Computed values

| formula | symmetry | system | functional | remark | magnetic moment [μB per atom] |
|---|---|---|---|---|---|
| Nb1 O4 V1 | Cmmm, no. 65 | - | rSCAN | not the ground state | 0.0 |
| Fe1 Mn1 Pt6 | Fm-3m, no. 225 | on the lattice of MnFeNi6 | PBE | doubtful | 0.9 |